According to r2SCAN, decohesion between adjacent (110) planes in ruthenium(IV) oxide [P42/mnm, no. 136] (rutile form, two oxygen-terminated surfaces, layer spacing at the cut 0.70 Å before cleavage) (remark: alternating moments, which are left out, would lower it) has a traction at a rigid opening displacement of 1.05 Å of 14.6 GPa, a traction at a rigid opening displacement of 1.4 Å of 8.20 GPa, a traction at a rigid opening displacement of 1.9 Å of 3.57 GPa, a traction at a rigid opening displacement of 2.6 Å of 1.20 GPa and a traction at a rigid opening displacement of 3.6 Å of 0.34 GPa.
At the r2SCAN on r2SCAN+rVV10 geometries level, an O atom (bonded to Mo) of intact adsorbed MoOCl4 on ZrO2(-111) (monoclinic, clean surface) (adsorption density 0.75 nm⁻²) (remark: partly dissociated, with a bond stretched by over 18%) shows a Bader charge on O in the ground state of -0.69 e, a Bader atomic charge q(O) in the core-hole final state, hole charge counted of -0.50 e and a ΔN_Bader of the adsorbate (core-hole state minus ground state, overestimates charge transfer) of 0.30.
At the G0W0@ωB97X-D3(BJ)//ωB97X-D3(BJ) level, gaseous WSCl4 (name: tetrachlorosulfidotungsten) (remark: not checked against measurements) shows a vertical ionization energy from occupied level 1 (counted from the HOMO, degenerate levels as one) of 10.9 eV, a vertical ionization energy from occupied level 2 (counted from the HOMO, degenerate levels as one) of 11.0 eV, a vertical ionization energy from occupied level 3 (counted from the HOMO, degenerate levels as one) of 11.7 eV, a vertical ionization energy from occupied level 4 (counted from the HOMO, degenerate levels as one) of 12.7 eV, a vertical ionization energy from occupied level 5 (counted from the HOMO, degenerate levels as one) of 13.0 eV and a vertical ionization energy from occupied level 6 (counted from the HOMO, degenerate levels as one) of 13.5 eV.
According to RPBE//rev-vdW-DF2, HCO* → CH* + O* on Ir(100) has an ETS − EIS, with the adsorbed reactant as initial state of 0.65 eV.
According to r2SCAN ΔSCF, a nearest-neighbor O(i)–Al(Y) pair in cubic yttria [Ia-3, no. 206] (charge -2, on the Y site with 6 O at 2.25 to 2.33 Å, atom: Y with 7 O at 2.22 to 2.52 Å, 2.2 Å from the defect) (remark: such values missed their lab check, which had only other elements) has an Y 3d binding energy shift with respect to the corresponding site in the pristine bulk of -0.48 eV, an Y 3d core-level binding energy shift relative to the average over Y sites in the perfect crystal of -0.50 eV, an Y 3d BE shift due to initial-state effects, relative to the same lattice site in the pristine bulk of -0.47 eV and a ΔEB(Y 3d) due to final-state effects (vs. the same site in the pristine host) of -0.01 eV.
At the TASK level, oxygen vacancy (V_O) in the vicinity of the HfO2/Ge(001) interface (in amorphous HfO2, 3.4 Å from interface 1 (HfO2 on the top Ge(001) surface), site bonded to 3 Hf) (remark: one site in one model; includes a wider rearrangement of the stack; the defect moves or rebonds away from this site; a lower structure may be missing; the same calculation in HSE06 missed its lab check) shows an ε(+2/0) − E_VBM, Ge of 0.30 eV.
According to PBEsol on r2SCAN geometries, Sn_Nb in a-Ni60Nb40 (site average) (remark: not checked against measurements; a learned potential made the glass; only 2 sites gave a value; sites were chosen for an easy hop of the host's atom) has an Em into a neighbouring V_Nb of 0.42 eV.
According to HSE06 ΔSCF on r2SCAN+rVV10 geometries, a C atom (in C4H13N2Si; bonded to 3 H and N; one of 4 alike) of the adsorbed product of the step SiH(NMe2)3 → SiH(NMe2)2* + NMe2* on HfO2(-111) (monoclinic, clean surface) (adsorption density 0.76 nm⁻²) (remark: not checked against measurements; the product may have lower forms) has a C 1s binding energy shift with respect to C bound to 3 H and one N in gaseous tris(dimethylamino)silane of 0.42 eV.
At the rev-vdW-DF2 on r2SCAN+rVV10 geometries level, the reaction S-S + H2O → S-OH + H-S of one molecule with one S-S bond in GeS2 glass (reacting bond 2.06 Å long, chosen for a low transition-state energy, attacked atom S bonded to 1 S and 1 Ge, leaving atom S bonded to 1 S and 1 Ge, angle 100° to the bond) (remark: barely checked against measurements; a learned potential made the glass; other bonds change too; probably about 0.2 eV too low, to judge by coupled cluster on molecules; the highest of 2 saddles) shows an energy of the activated complex relative to the free gas and the bare glass of 1.55 eV and an activation barrier ΔE‡ referenced to the molecule's most stable precursor state at the bond of 1.99 eV.
According to r2SCAN, an O atom (bonded to 4 Zn; 2.58 Å from the defect) at an O vacancy holding one H (charge -1; as H on metal; the missing O was bonded to 1 Ga and 3 Zn; nearest metals Zn at 1.5 Å, Ga at 1.7 Å, Zn at 2.0 Å, Zn at 2.3 Å and Ga at 3.4 Å) in non-crystalline In–Ga–Zn oxide with [In]:[Ga]:[Zn] = 1:3:6 (remark: such values missed their lab check; a learned potential made the glass; metals trap two of the electrons, and in HSE06 such forms are almost never as stable as charge +1; the sign means little, as η is near 1) has a ¹⁷O quadrupolar coupling constant C_Q of 2.53 MHz and an EFG asymmetry parameter η of 0.97.
At the PBEsol ΔSCF on r2SCAN+rVV10 geometries level, a C atom (bonded to 2 H, N and C; 2.9 Å above the adsorbate-free surface's top heavy atom; one of 4 alike) of intact adsorbed Ta(NtBu)(NEt2)3 on bare alpha-Al2O3 (0001) (adsorption density 0.73 nm⁻²) (remark: not checked against measurements; partly dissociated, with a bond stretched by over 18%) shows a core-level C 1s binding-energy shift (relative to C bonded to 2 H, N and C in gaseous Ta(NtBu)(NEt2)3, a mean over 6 such atoms) of -0.49 eV.
According to r2SCAN+rVV10 on rescaled rev-vdW-DF2 geometries, inward migration of oxygen at the Al/Ni-terminated (110) surface of NiAl (weakest-bound O_ads of 4 per cell (5.7 atoms nm⁻²), starting in the first 2.15 Å below the surface and ending 2.15–4.3 Å below it, both at minimum-energy sites, coadsorbates staying on the surface) (remark: not checked against measurements; not the effective barrier, as the route passes a lower minimum that would trap the atom) has a saddle-point energy relative to the initial site, ZPE not included of 1.21 eV.
At the r2SCAN+rVV10 on r2SCAN geometries level, the recoil ejection of H from the surface of 4H-SiC(0001), with one OH on each top Si atom (outward normal impulse on an outermost hydrogen atom bound to 1 surface oxygen atom, 0.98 nm² simulation cell at 0 K) (remark: not checked against measurements) shows an energy to remove a neutral H atom to infinity without relaxation of 5.37 eV.
At the r2SCAN level, a free-standing 5.05 nm thick (110) film of RhAl [Pm-3m] (24 atomic layers) shows an electronic density of states at the Fermi energy, N(EF) of 0.233 states/(eV atom).
At the r2SCAN on HSE06 geometries level, a C(i) center in germanium (at the measured lattice, charge +1, spin 1/2, about C2v symmetry, nucleus: Ge with 1 C at 1.86 Å and 2 Ge at 2.39 Å, 1.86 Å from the atom with the most spin) (remark: the isotropic part lacks core polarization) shows a ⁷³Ge isotropic HF parameter a of 11.1 MHz and an anisotropic ⁷³Ge hyperfine coupling constant b (A∥ = a + 2b) of 0.47 MHz.
According to harmonic transition-state theory on RPBE//rev-vdW-DF2, CH3NCHC(CH2)OH(ads) → CH3NCHC(CH2)O(ads) + H(ads) on NiSi(010) (Ni/Si termination, b < a < c) has a log10(k1/s⁻¹), forward step, T = 200 °C of 10.9, a log10(k1/s⁻¹), forward step, T = 300 °C of 11.3, a log10(k1/s⁻¹), forward step, T = 400 °C of 11.6, a log10 of the reverse reaction rate per site in s⁻¹ at unit coverages and 300 °C of 3.4 and a log10 of the reaction probability per incident gas molecule at 300 °C of 0.0.
At the HSE06-D3(BJ)//r2SCAN+rVV10 level, a neutral Te atom on Si's site in H-terminated Si(001)-(2×1) under −3.0% in-plane strain (2.22 nm² slab cell) (remark: r2SCAN+rVV10 missed its lab check; includes a rearrangement of the surface; its electronic state is in doubt) shows an energy change on moving the atom from the ninth to the third layer, beneath a dimer row of -0.58 eV.
According to r2SCAN, a H(i) center in cubic zinc sulphide (total magnetic moment 1 μB for q = 0 and 0 μB for q = -1) (remark: one charge is never the lowest (negative U)) has a ΔQ (0/-1) of 5.84 amu^½ Å and a largest atomic displacement between the 0 and -1 charge states of 0.45 angstrom.
At the DD-PBE0 on HSE06 geometries level, a nearest-neighbor Vac(Si)–Bi(Si) pair in silicon (Q = 0, S = 1/2, point group ~Cs) (remark: the ground state is unsure; may be spin-contaminated) shows a summed spin population Σρ(Bi) of 0.01 electrons and a summed spin population Σρ(Si) of 0.99 electrons.
At the r2SCAN level, a nearest-neighbor Vac(W)–Cl(Se) pair in 2H-tungsten diselenide [P63/mmc, no. 194] (2H polytype, at the measured lattice, charge 0, C1 but nearly Cs symmetry, atom: the defect's Cl, with 2 W as neighbours) (remark: the ground state's spin is unsure) shows a highest single-atom vibrational wavenumber with all other atoms frozen of 285 cm-1, a single-atom vibrational frequency along the axis of intermediate stiffness with all other atoms frozen of 274 cm-1 and a single-atom vibrational frequency in the softest direction with all other atoms frozen of 192 cm-1.
At the HSE06//r2SCAN+rVV10 level, the removal of one surface atom as CuBr(g) on initially clean Cu2O(111) with 4.8 adsorbed HBr molecules per nm² (lateral cell area of 1.24 nm²) (remark: not checked against measurements; a rebuilt layer, which a real surface needn't reach; an upper bound) shows a lowest removal energy found among the sites, with any ligands supplied by the surface of 2.11 eV.
According to r2SCAN, an O atom (bonded to 2 In, 1 Ga and 1 Zn at 1.89 to 2.30 Å) in non-crystalline In–Ga–Zn oxide with [In]:[Ga]:[Zn] = 2:1:3 (defect-free, melt-quenched sample 6) (remark: such values missed their lab check; a learned potential made the glass) has a ¹⁷O quadrupolar coupling constant C_Q of -1.99 MHz and an EFG asymmetry parameter η of 0.71.
According to r2SCAN-D4//ωB97X-D3(BJ), the gas-phase ligand-exchange reaction SiHF3 + AlH3 → SiH2F2 + AlH2F (remark: not checked against measurements) has a ΔH_rxn at 298 K of -28.0 kJ mol⁻¹.
According to r2SCAN+rVV10, wurtzite-type GaN with lithium substituted on 2.08% and hafnium on 4.17% of the cation sites (fully relaxed, one Ga45Hf2LiN48 SQS, lowest unconstrained polarization switching pathway found for 48 f.u.) (remark: not checked against measurements) has a polarization switching barrier of 111.0 meV per formula unit.
At the rev-vdW-DF2 level, Al(CH3)2I/D0_23-ZrAl3(110) (Al-terminated) (remark: some starts fell apart, so it may be short-lived) shows a zero-point energy change on adsorption (ΔZPE) of 0.01 eV, a net atoms-in-molecules (AIM) charge of the adsorbate of -0.99 e, an adsorbate-induced work function change, one adsorbate per 1.47 nm² of 0.12 eV and an ω_max of the adsorbate (harmonic) of 3001 cm-1.
According to HSE06-D3(BJ)//r2SCAN+rVV10, a neutral Pb atom on Si's site in clean Si(001)-(2×1) under +3.0% biaxial strain (2.51 nm² slab cell) (remark: r2SCAN+rVV10 missed its lab check) has a segregation energy to the first (top) atomic layer from the 9th (negative = energetically favored) of -1.44 eV, an E_seg, 9th → 2nd layer (negative if favorable) of -0.36 eV, an energy of the atom in the third layer between the dimer rows relative to the ninth layer of -0.43 eV, an energy change on moving the atom from the ninth to the third layer, beneath a dimer row of 0.04 eV, a segregation energy from the ninth to the fourth atomic layer (between the dimer rows), negative if favourable of -0.31 eV and a ΔE(9→4) under a dimer row, negative when favorable of 0.20 eV.
According to r2SCAN, Ru substituting for Cu at the coincidence interface of Al-terminated θ-CuAl2(001) with Ta-terminated WC-type TaN(0001) (substituting for Cu 3.1 Å from the interface plane, one solute atom per 1.08 nm², matched at 3:15 surface cells, rotated by 15°, TaN strained by 0.1% and -3.7%) (remark: not checked against measurements; an idealized interface, with no sites tried inside the TaN) has a ΔE_seg from a substitutional site in bulk CuAl2 (negative = attractive) of -0.68 eV.
According to r2SCAN ΔSCF on r2SCAN+rVV10 geometries, a Cl atom (in BCl2; bonded to B, and to Co of the surface; one of 2 alike) of the adsorbed product of the step BCl3 → BCl2* + Cl* on clean Co(0001) (adsorption density 1.19 nm⁻²) (remark: not checked against measurements; the product may have lower forms) has a BE(Cl 2p3/2) + Φ(adsorbate-free surface) − BE(Cl 2p3/2, Cl bonded to B in BCl3 gas) of -2.75 eV, a Cl 2p3/2 BE shift, initial-state part (adsorbate-free surface WF added, reference: Cl bonded to B in gas-phase BCl3) of 0.36 eV and a Cl 2p3/2 BE shift due to final-state effects, referenced to Cl bound to B in BCl3 vapor (WF of the adsorbate-free surface added to the BE) of -3.11 eV.
At the transition-state theory with Eckart tunneling on PW6B95-D3(BJ)//ωB97X-D3(BJ) level, the gas-phase ligand-exchange reaction MoBr4 + SiCl4 → MoBr3Cl + SiBrCl3 (remark: not checked against measurements; a lower saddle may exist) shows a log10 k at 100 °C (high-pressure limit, k in cm³ molecule⁻¹ s⁻¹) of -29.4, a log10 k at 200 °C (high-pressure limit, k in cm³ molecule⁻¹ s⁻¹) of -26.3, a log10 k at 300 °C (high-pressure limit, k in cm³ molecule⁻¹ s⁻¹) of -24.2 and a log10 k at 400 °C (high-pressure limit, k in cm³ molecule⁻¹ s⁻¹) of -22.7.
According to HSE06 on r2SCAN geometries, an O atom (bonded to 2 In and 1 Ga; 3.87 Å from the defect) at an O vacancy (charge 0; the missing O was bonded to 1 In and 2 Ga; nearest metals Ga at 1.5 Å, In at 1.9 Å, Ga at 2.2 Å, Ga at 3.4 Å and Ga at 3.5 Å) in non-crystalline In–Ga–Zn oxide with [In]:[Ga]:[Zn] = 3:2:1 (remark: such values missed their lab check; a learned potential made the glass) has a ¹⁷O quadrupolar coupling constant C_Q of 3.90 MHz.
At the LAK on r2SCAN geometries level, heavily Tl-doped 4H-SiC (P6_3mc) with 2.78% substitution on the C sublattice (1.3×10²¹ cm⁻³) (periodically repeated neutral dopants, h site coordinated by 4 Si, r2SCAN lattice constants of the pristine host, site symmetry 3m, no SOC) (remark: not checked against measurements; another form is close in energy, and other methods may prefer it) shows a change in energy on doping of the lowest component of the split majority-spin conduction band edge of -0.123 eV, a lowest majority-spin CBM sublevel spectral weight of 58 %, a majority-spin energy shift due to doping of the second-lowest-lying level of the split conduction band bottom of 0.111 eV and a second-lowest split CB-edge level spectral weight, majority spin of 26 %.
According to r2SCAN with HSE06 band edges + a polaron self-interaction correction, a Ba(B) center in Al7BN8 [Cm, no. 8] (alloy with ordered site occupancies, growth conditions best suited to forming the defect, μ_Ba − μ_Ba(elemental) = -1.12 eV, μ_B − μ_B(elemental) = -1.72 eV) (remark: the host itself is unstable; the chemical potentials are unsure; not checked against measurements) has an E_f(q = 0, EF = E_VBM) of 2.69 eV.